Ba$_{4}$In$_{2}$O in P2$_{1}$/m, No. 11, C atom occupying an O lattice site (C$_{O}$), 1 out of 4
functional: DFT-r2SCAN
density of states within about 0.4 eV of the Fermi level: 0.739 states/eV per atom

HfAg$_{3}$ in P4/nmm, No. 129, neutral interstitial H (H$_{i}$), simulation box of 32 atoms
functional: DFT-PBEsol
density of states within about 0.4 eV of the Fermi level: 0.348 states/eV per atom

awaruite (Ni$_{3}$Fe)
functional: rev-vdW-DF2
density of states within about 0.4 eV of the Fermi level: 0.938 states/eV per atom
spin polarisation near the Fermi level: -61.24 %
largest spin moment on one atom: 2.834 μB
experimental value: ordered moment 3 μB (for Fe, ordered alloy, approximate value, neutron scattering)

ZrCo3B2 in P6/mmm, Ga substituting for B, 1 in 12
functional: DFT-r2SCAN
density of states within about 0.4 eV of the Fermi level: 0.475 states/eV per atom

La$_{2}$IrAgZn in P$\bar{1}$, No. 2, neutral Ag-on-Ir antisite (Ag$_{Ir}$), simulation box of 30 atoms
functional: r2SCAN+SOC
density of states within about 0.4 eV of the Fermi level: 0.694 states/eV per atom

Sr8MgIn2 in Immm
functional: DFT-PBEsol
density of states within about 0.4 eV of the Fermi level: 0.903 states/eV per atom
shear modulus (Hill average): 11.90 GPa
Young's modulus (Hill average): 29.25 GPa
Poisson's ratio (Hill average): 0.229
longitudinal speed of sound in a polycrystal: 3.061 km/s
transverse speed of sound in a polycrystal: 1.816 km/s

Fe$_{6}$B$_{2}$Si in Immm, No. 71, Co atom occupying a Fe lattice site (Co$_{Fe}$) (10-fold site), 1 out of 24
functional: DFT-PBEsol
density of states within about 0.4 eV of the Fermi level: 1.004 states/eV per atom
spin polarisation near the Fermi level: -12.44 %
net spin moment of the cell: 33.53 μB
largest spin moment on one atom: 1.711 μB

Ba$_{2}$Zr$_{6}$O$_{13}$ in C2/m, No. 12
functional: vdW-DF2
density of states within about 0.4 eV of the Fermi level: 0.183 states/eV per atom

ordered Hf$_{0.75}$Zr$_{2.25}$O in R32, No. 155, S atom occupying an O lattice site (S$_{O}$) (next to 3 Hf and 3 Zr), 1 out of 8
functional: vdW-DF2
density of states within about 0.4 eV of the Fermi level: 0.636 states/eV per atom

TiNb2 in I4/mmm, neutral Ti vacancy, 27-atom cell
functional: DFT-HSE06
density of states within about 0.4 eV of the Fermi level: 1.147 states/eV per atom

Sr$_{3}$Ca$_{3}$V$_{4}$O$_{14}$ in Cmmm, No. 65
functional: DFT-PBEsol
density of states within about 0.4 eV of the Fermi level: 0.294 states/eV per atom

Pt$_{3}$Pd$_{3}$Ge$_{2}$Si in P3, No. 143, neutral Pt monovacancy (V$_{Pt}$), simulation box of 27 atoms
functional: DFT-PBEsol
density of states within about 0.4 eV of the Fermi level: 0.241 states/eV per atom

1T-SiTe$_{2}$, Ni atom occupying a Si lattice site (Ni$_{Si}$), 1 out of 9
functional: r2SCAN+rVV10+SOC
remark: doubtful
density of states within about 0.4 eV of the Fermi level: 0.346 states/eV per atom

Cd$_{3}$SnS$_{4}$ in P4/mmm, No. 123, Se atom occupying a S lattice site (Se$_{S}$) (next to 5 Cd and 1 Sn), 1 out of 16
functional: optB88-vdW
density of states within about 0.4 eV of the Fermi level: 0.129 states/eV per atom

Hf2TaMoSi2 in Pmc21
functional: r2SCAN+SOC
density of states within about 0.4 eV of the Fermi level: 0.273 states/eV per atom

Hf2VN3 in P-3m1, Ti substituting for V, 1 in 4
functional: optB88-vdW
remark: doubtful
density of states within about 0.4 eV of the Fermi level: 0.452 states/eV per atom

MnO in P42/mmc
functional: LDA+U
density of states within about 0.4 eV of the Fermi level: 0.460 states/eV per atom
spin polarisation near the Fermi level: 22.18 %
largest spin moment on one atom: 4.069 μB
experimental value: MnO (Fm-3m): ordered moment 4.79 μB (for Mn)

Hf$_{2}$Zr$_{3}$NbN$_{6}$ in P4mm, No. 99, C atom occupying a N lattice site (C$_{N}$) (next to 1 Hf and 5 Zr), dopant: C, 16.7%
functional: WC
density of states within about 0.4 eV of the Fermi level: 0.292 states/eV per atom

AgAl in Pm-3m
functional: WC
remark: doubtful
density of states within about 0.4 eV of the Fermi level: 0.451 states/eV per atom

La$_{5}$Sn$_{3}$Br in P6$_{3}$/mcm, No. 193
functional: r2SCAN+SOC
density of states within about 0.4 eV of the Fermi level: 0.769 states/eV per atom

FeCo$_{2}$Pt in P4mm, No. 99, neutral interstitial C (C$_{i}$), simulation box of 32 atoms
functional: optPBE-vdW
density of states within about 0.4 eV of the Fermi level: 1.022 states/eV per atom
spin polarisation near the Fermi level: -47.63 %
net spin moment of the cell: 47.45 μB
largest spin moment on one atom: 2.623 μB

ordered Hf$_{3}$Te$_{0.25}$S$_{0.75}$ in P1, No. 1
functional: DFT-PBEsol
density of states within about 0.4 eV of the Fermi level: 0.699 states/eV per atom
energy of mixing from Hf3Te and Hf3S in the I-4 structure: 24.28 meV/atom

Ti3Ta3Si4 in C2
functional: r2SCAN+rVV10
density of states within about 0.4 eV of the Fermi level: 0.338 states/eV per atom

Ti$_{5}$VRh$_{6}$ in Immm, No. 71
functional: vdW-DF3-opt1
density of states within about 0.4 eV of the Fermi level: 0.780 states/eV per atom